First-principles data

| Formula | Case | Theory | Remark | NQCC C_Q for ¹⁷O [MHz] | Electric field gradient asymmetry parameter |
|---|---|---|---|---|---|
| InGaZnO$_4$ quenched into the amorphous state at 270 K ps⁻¹ | O atom (of a hydroxyl; neighbours In at 2.14 Å (which has 6 O), In at 2.45 Å (6 O); H at 0.970 Å; 0.97 Å from the defect) at interstitial H (charge -1; as a hydroxyl; nearest metals Zn at 2.5 Å, In at 2.7 Å, Ga at 2.9 Å, In at 3.0 Å and In at 3.0 Å) | HSE06 on r²SCAN geometries | such values missed their lab check; a learned potential made the glass; it may ionize in a larger cell; metals trap two of the electrons, and in HSE06 such forms are almost never as stable as charge +1 | -6.20 | 0.52 |